silicon, pair made of a substitutional tellurium impurity and a substitutional indium impurity, charge 0, spin 1/2, about C3v symmetry, nucleus: Si with 4 Si at 2.35 to 2.36 Å, 3.63 Å from the atom with the most spin, mean of 6 alike
functional: HSE06
remark: the cell is far too small for this state; the isotropic part lacks core polarization
²⁹Si HFC A_xx (principal value of smallest magnitude): -10.2 MHz
²⁹Si principal hyperfine coupling constant (intermediate in magnitude): -10.9 MHz
largest-magnitude principal value of the ²⁹Si hyperfine tensor: -12.1 MHz